First-principles data

Within r2SCAN+D3(BJ), antimony at the niobium position in 3R-NbS$_{2}$ (14.3% Sb-doped) is found to have a density of states within about 0.4 eV of the Fermi energy of 0.374 states/eV per atom.
SnZnSe$_{2}$ (R3m) was studied in LDA, where its cell volume per atom equals 25 A^3/atom.
ordered NbAs$_{0.5}$P$_{0.5}$(010) (Imm2) (t$_{film}$ = 3.4 Å) was studied in PBE, where its ionization potential equals 4.9 eV.
Within LAK, MgMn$_{6}$Ga$_{3}$As$_{3}$ (P-6m2) is found to have a net spin moment of 1.2 μ_B/atom.
Within PBE, TaMoN$_{2}$ (P-3m1) is found to have a formation enthalpy of -0.7 eV atom⁻¹.
Within r2SCAN+D3(BJ), a sheet of Sb2STe2 (R3m) (2 layers) (remark: doubtful) is found to have an ionization potential of 5.8 eV.
ordered ZnSi$_{0.5}$Ge$_{0.5}$N$_{2}$ (Pc) was studied in PBE0@PBE, where its calculated bandgap equals 4.8 eV.
Cr$_{2}$F$_{3}$Cl$_{3}$ (R3) was studied in LDA+U, where its cell volume per atom equals 16 A^3/atom.
orthorhombic MgGeN$_{2}$(010) (Pna2$_{1}$) (t$_{film}$ = 13.3 Å) was studied in PBEsol, where its surface energy per unit area equals 1.8 J/m^2.
Bismuth at the titanium position in Pb$_{2}$NbTiO$_{6}$ (P4/mmm) (1-in-4 replacement) was studied in LDA, where its density of states within about 0.4 eV of the Fermi energy equals 0.224 states/eV per atom.
ordered Ta$_{0.25}$Nb$_{0.75}$Ru (Cmmm) was studied in r2SCAN, where its density of states within about 0.2 eV of the Fermi energy equals 0.755 states/eV per atom.
Within LDA, Zr$_{2}$PbSi(100) (Pmn2$_{1}$) (t$_{film}$ = 8.0 Å) (remark: doubtful: it includes the strain energy of another functional's geometry) is found to have a surface energy per unit area of 1.6 J/m^2.
Within PBEsol, WTa(010) (Cmmm) (t$_{film}$ = 13.7 Å) is found to have an average nearest-neighbour interatomic distance of 2.735 Å, a slab thickness between the outermost nuclei of 11.46 Å and a minimum atomic pair distance r$_{min}$ of 2.676 Å.
A two-dimensional crystal of ordered SbSBr$_{0.5}$I$_{0.5}$ was studied in PBEsol, where its ionization potential equals 5.7 eV.
Within PBEsol, AgGaTe2 (I-42d) is found to have an a-axis lattice constant of 6.262 Å, a unit cell dimension c of 12.14 Å, a mass per unit volume of 6.038 g cm⁻³, an average nearest-neighbour interatomic distance of 2.662 Å and a minimum atomic pair distance r$_{min}$ of 2.639 Å. Measurements on it find a = 6.301, c = 11.96 Å (chalcopyrite, 298 K) and a density of 6.05 g/cm³ (chalcopyrite, X-ray).
ordered NiGe$_{0.5}$Si$_{0.5}$(010) (Pmn2$_{1}$) (t$_{film}$ = 10.7 Å) was studied in WC, where its density of states within about 0.2 eV of the Fermi energy equals 0.451 states/eV per atom.
Within PBEsol, WGe$_{2}$(100) (I4/mmm) (t$_{film}$ = 11.6 Å) is found to have a surface energy per unit area of 2.2 J/m^2.
A neutral Ge vacancy (10-fold site) in MoGeSi (Pmn21) (24-atom cell, from the pure elements) was studied in r2SCAN (remark: doubtful: it includes the strain energy of another functional's geometry), where its E$_{f}$ equals 3.4 eV.
The (110) surface of MgZnTe2 (Pmc21) (3.9 Å film) was studied in PBE, where its conduction band minimum below the vacuum level equals 3.2 eV.
Within revPBE, a neutral silicon-site vacancy (site 3 of 4) in ordered Si$_{1.5}$Ge$_{0.5}$C (Pmm2) (24-atom simulation cell) is found to have a density of states within about 0.4 eV of the Fermi energy of 0.182 states/eV per atom.
In2TeSe (P63mc) was studied in r2SCAN+D3(BJ), where its electron effective mass equals 0.10 m₀.
2H-SiC (P63mc) was studied in GLLB-SC, where its calculated smallest direct gap equals 5.541 eV. In the lab, SiC (cubic, F-43m) shows a smallest direct gap of 6.0 eV (300 K).
A two-dimensional crystal of CdI$_{2}$ (R3m) (layer count 3) was studied in r2SCAN+rVV10, where its electron effective mass equals 0.45 m₀.
Co$_{3}$Cu$_{2}$AgSn$_{2}$ (Pmm2) was studied in PBEsol, where its net spin moment equals 0.4 μ_B/atom.
The (11-20) surface of Sr2Cl2BrI (R3m) (7.2 Å film) was studied in PBE, where its ionization potential equals 5.8 eV.
Within PBEsol, the (11-20) surface of In2NSb (R3m) (7.8 Å film) is found to have a workfunction of 4.2 eV.
A sheet of TiPtSe2STe was studied in PBE (remark: doubtful), where its conduction band minimum below the vacuum level equals 4.6 eV.
Within PBE+D3(BJ), sulfur at the selenium position (6-fold site) in a sheet of LiSbSe$_{2}$ (1-in-16 replacement) is found to have an ionization potential of 4.5 eV.
A neutral phosphorus antisite on the arsenic site in Ga$_{2}$AlP$_{2}$As (P3m1) (24-atom supercell, referenced to the pure elements) was studied in r2SCAN (remark: doubtful: it includes the strain energy of another functional's geometry), where its E$_{f}$ equals -0.3 eV.
Sulfur at the phosphorus position in NaMnP (P4/nmm) (25% S-doped) was studied in PBEsol, where its density of states within about 0.4 eV of the Fermi energy equals 0.609 states/eV per atom, its spin polarisation near the Fermi level equals -8.45 %, its net spin magnetisation per cell equals 6.331 μB and its largest local magnetic moment (spin contribution) equals 1.562 μB.
The (11-20) surface of akimotoite (MgSiO3) (R-3) (7.1 Å film) was studied in r2SCAN, where its ionization potential equals 6.9 eV.
Within PBEsol, Ge substituting for Al in AlBNSb (R3m) (1 in 7) is found to have a density of states within about 0.4 eV of the Fermi energy of 0.131 states/eV per atom.